DFT (LDA) predicts that VWC [I-4m2, #119] has a formation energy of -0.20 eV atom⁻¹.
DFT-PBEsol predicts that NbCo2Cu [P4/mmm, #123] has a formation energy of -0.03 eV atom⁻¹.
RPBE predicts that NiCuSn [P3m1, #156] (remark: doubtful: it includes the strain energy of another functional's geometry) has a formation energy of 0.29 eV atom⁻¹.
DFT-PBEsol gives CaSn2Ge2 [P-3m1, #164] a formation energy of -0.25 eV atom⁻¹.
DFT-PBEsol predicts that Hf2NbC2N [I4mm, #107] has a formation energy of -1.24 eV atom⁻¹.
DFT-PBEsol gives AlB2-type LuB2 [P6/mmm, #191] a formation energy of -0.75 eV atom⁻¹.
DFT-PBEsol predicts that D019 Ti3Ga has a formation energy of -0.36 eV atom⁻¹.
SCAN predicts that SnZnS2 [P-4m2, #115] (remark: doubtful: it includes the strain energy of another functional's geometry) has a formation energy of -0.45 eV atom⁻¹.